| crystal | case | theory | remark | result |
|---|---|---|---|---|
| (NH2 + H)/AlN(10-10) (1 NH2 per top Al site, 1 H per top N site) | etch step *Al + *NH2 + HCl(g) → *Al-Cl + NH3(g) (HCl turning NH2 into NH3; once the site has reacted with 1 HCl), 0.93 nm² cell | rev-vdW-DF2//r²SCAN+rVV10 | not checked against measurements; includes the relief of any strain from the step before | ΣE(isolated products) − ΣE(isolated reactants) 0.67 eV; reaction energy from separated reactants to adsorbed products 2.60 eV |
| surface reaction Ni(CH3N(CH2)CH2CH2N(CH3)CH3)(ads) → Ni(ads) + CH3N(CH2)CH2CH2N(CH3)CH3(ads) on NiAl(100) (Al termination) | - | rev-vdW-DF2 | this method puts whole depositions too far uphill | reaction energy at infinite separation of the adsorbed species 0.33 eV |
| reaction AlCpI* → AlI* + (Cp)* on Al/Cu-terminated η2-CuAl(001) (axes b < c < a) | - | r²SCAN+rVV10//rev-vdW-DF2 | this method puts whole depositions too far uphill; an adsorbate has partly split | reaction energy at infinite separation of the adsorbed species -0.13 eV |
| Hf(NH3)F4* → Hf(NH2)F4* + H* on Hf/N-terminated HfN(100) | - | rev-vdW-DF2 | this method puts whole depositions too far uphill | reaction energy at infinite separation of the adsorbed species -1.36 eV |
| elementary step CH2CH* + * → C2H2* + H* on Ir(100) | - | RPBE//rev-vdW-DF2 | not checked against measurements | reaction energy at infinite separation of the adsorbed species -0.74 eV |
| reaction of adsorbed Al(CH3CH(CH2)CH3) with adsorbed H to form adsorbed Al and adsorbed CH3CH(CH3)CH3 on the Al/Ru-terminated RuAl(110) surface | - | RPBE//rev-vdW-DF2 | this method puts whole depositions too far uphill | reaction energy at infinite separation of the adsorbed species 0.45 eV |
| β-phase Si3N4(0001) at coverages of 6.0 NH2 nm⁻² and 6.0 NH nm⁻² | reaction N-H* + N-Ta(NH2)4* → (N)2Ta(NH2)3* + NH3 (condensation; following N-H* + TaCl5 → N-TaCl4* + HCl and then N-TaCl4* + NH3 → N-TaCl3(NH2)* + HCl and then N-TaCl3(NH2)* + NH3 → N-TaCl2(NH2)2* + HCl and then N-TaCl2(NH2)2* + NH3 → N-TaCl(NH2)3* + HCl and then N-TaCl(NH2)3* + NH3 → N-Ta(NH2)4* + HCl; the grafted Ta is bonded to one NH of the surface), 1.50 nm² cell | HSE06-D3(BJ)//r²SCAN+rVV10 with a ωB97M-V cluster correction | not checked against measurements; may be largely strain | reaction energy ΔE with the products at infinite separation 0.73 eV; reaction energy with the products still adsorbed 0.52 eV; energy cost of releasing the product molecule from the surface into the gas phase 0.21 eV |
| the reaction NiI* → Ni* + I* on Ni/Si-terminated NiSi(010) (axes b < a < c) | - | RPBE//rev-vdW-DF2 | this method puts whole depositions too far uphill | reaction energy at infinite separation of the adsorbed species 0.21 eV |
| step in which adsorbed CH2CHO and adsorbed O react to give adsorbed CH2CO and adsorbed OH on Pt(111) | - | r²SCAN+rVV10//rev-vdW-DF2 | not checked against measurements | reaction energy at infinite separation of the adsorbed species -0.59 eV |
| the reaction Ti(N(CH3)2)3(Cp)* → Ti(CH3NCH2)(N(CH3)2)2(Cp)* + H* on Si-terminated TiSi(210) (axes b < c < a) | - | r²SCAN+rVV10//rev-vdW-DF2 | this method puts whole depositions too far uphill | reaction energy at infinite separation of the adsorbed species 0.06 eV |
| bare β-Ga2O3(010) | etch step (*F)(*O)2(*OH)GaF2 → the surface without it + GaF3(g) (GaF3 leaving; once the site has reacted with 3 HF), 1.37 nm² cell | r²SCAN+rVV10 | not checked against measurements; it's only for a move to another site; the surface is metastable, as it has a lower form | ΔE_rxn to the adsorbed (pre-desorption) products 0.83 eV |
| H-covered 4H-SiC(000-1) with bilayer steps, apart from the reacting sites | reaction CH3Cl(g) → CH3* + Cl* (dissociative adsorption) at two neighbouring atoms of a step's edge (bare Si and bare Si), 2.62 nm² cell | r²SCAN+rVV10 | not checked against measurements; a structure isn't fully relaxed; its electronic state is in doubt | E(product) − E(separated reactants) -4.67 eV |
| MoSi2(110) surface step MoCl4(a) → MoCl3(a) + Cl(a) (tetragonal phase, Mo/Si-terminated) | - | rev-vdW-DF2 | this method puts whole depositions too far uphill | reaction energy at infinite separation of the adsorbed species 0.39 eV |
| HCOOH* dissociation to CHOH* + O* on CH3/Ru(0001) with 5.9 CH3 species/nm² | 1.02 nm² cell | r²SCAN+rVV10//rev-vdW-DF2 | not checked against measurements; an adsorbed state may be short-lived | reaction energy at infinite separation of the adsorbed species -0.28 eV |
| reaction HfCpCl2* → HfCpCl* + Cl* on Si-terminated HfSi(210) (axes b < c < a) | - | rev-vdW-DF2 | this method puts whole depositions too far uphill | reaction energy at infinite separation of the adsorbed species 0.42 eV |
| H/Si0.5Ge0.5(100)-(2×1) at a coverage of one H on each dimer atom | etch step H2O2(g) → H2O (near the surface, with no covalent bond to it) + O (on a further Ge and a further Si), with the surface's Ge-Si parted (the first reaction of H2O2 near the Ge-Si dimer bond of (*Ge)(*Si)(*SiH)GeH), at a site with one Ge that starts bonded to H at 1.54, Si at 2.40, Si at 2.46 and Ge at 2.44 Å, 1.22 nm² cell | rev-vdW-DF2//r²SCAN+rVV10 | not checked against measurements; one random arrangement of the alloy | energy change on forming the product from the separated reactants -4.44 eV |